Calculated properties

rigid-ion Morse (force field) gives orthorhombic ordered Sn0.25Ge0.5Si0.25O2 (Pmmm) (biaxial ε∥ = -0.75%, (001) plane) an energy relative to the unstrained cell of 2.378 meV/atom and a mean in-plane stress, positive in tension of -5.286 GPa.